First-principles data

According to rev-vdW-DF2, Bi5SbS4Te5 (P3m1, no. 156) (+2% isotropic strain within the (0001) plane) has a computed E_gap of 0.15 eV. At the MS-PBEl level, Si2C3 (Imma, no. 74) shows a computed E_gap of 0.00 eV. According to HSE, PdPbBr6 (R-3m) has a computed E_gap of 0.80 eV. According to HSE, Pd2Fe3Co2 (Cm, no. 8) (with the lattice vectors of Mn2Fe3Co2) has a computed E_gap of 0.00 eV.